Calculated properties

formula & symmetry & functional & result \\
\hline
PdCs$_8$I$_6$ & P4/mmm & r2SCAN+rVV10 & net magnetization 0.00 μ_B/atom \\
Y$_2$O$_7$Se$_2$ & I4/m & r²SCAN & mass density 3.87 g/cc; formation energy with respect to competing phases 34 meV per atom; cohesive energy (E$_{coh}$) 5.30 eV per atom \\
KFeSi4O10 & P21212 & r2SCAN+U & E$_f$ -2.78 eV per atom \\
Be2Si2BAs5 & I-42d & HSE & theoretical smallest valence-to-conduction band separation at the same k-point 1.48 eV; theoretical E$_{gap}$ with SO coupling 1.38 eV \\
ordered Mg$_{1.5}$Cd$_{0.5}$RhCuSb$_2$ & P-4m2 & r2SCAN+rVV10 & E$_f$ -0.38 eV per atom \\
Bi$_2$Pd$_7$IrSb$_6$ (10-10) & P-3m1 & the study of adsorption in BEEF-vdW (on RPBE's structures) & standard deviation of the hydrogen adsorption energy over the BEEF-vdW ensemble 0.10 eV; standard deviation of the sulfur adsorption energy over the BEEF-vdW ensemble 0.14 eV; BEEF-vdW error estimate for the adsorption energy of hydrogen relative to that of sulfur 0.11 eV \\
SnBi$_{12}$O$_{20}$ & I23 & r²SCAN & shear modulus of elasticity 34 GPa; Young's modulus of elasticity 85 GPa \\
K19BaO(CN2)8F3 & C2 & HSE & theoretical E$_{gap}$ with SO coupling 4.53 eV \\